At the DFT-r2SCAN level, a (10-10) slab of NiAs-type CoS (space group P6_3/mmc, no. 194) (film 5.7 angstroms in thickness) shows a surface energy of 0.62 J/m².
At the DFT-r2SCAN level, the (11-20) surface of CdHg3S2Te2 (space group R3m) (8.7 Å film) shows a surface energy of 0.12 J/m².
According to MN12-L, A15 Nb3Ge (space group Pm-3n, no. 223) has a density of states within about 0.4 eV of the Fermi level of 1.062 states/eV per atom.
According to r2SCAN+rVV10, Rh7Pt5 (space group C2/m, no. 12) has a density of states within about 0.4 eV of the Fermi level of 1.514 states/eV per atom.